decomposition of chemisorbed or physisorbed SiHCl₃ to surface-bound SiCl₃ and H on Co/Si-terminated CoSi₂(110) by RPBE//rev-vdW-DF2 (remark: not checked against measurements) → reaction energy for separately adsorbed reactants and products -0.56 eV
elementary step CHNH₂* + * → NH₂* + CH* on Mo(111) by rev-vdW-DF2 (remark: not checked against measurements) → reaction energy for separately adsorbed reactants and products -1.27 eV
decomposition of chemisorbed or physisorbed CH₂CHCH to surface-bound CHCHCH and H on Al/Ir-terminated IrAl(110) by optB88-vdW//rev-vdW-DF2 (remark: not checked against measurements) → reaction energy for separately adsorbed reactants and products -0.40 eV
CHCHCHCHCHCHCCH* fragmentation step giving CHCHCHCHCCH* + C₂H₂* on a θ-CuAl₂(001) slab terminated by Al by RPBE//rev-vdW-DF2 (remark: not checked against measurements) → reaction energy for separately adsorbed reactants and products -0.04 eV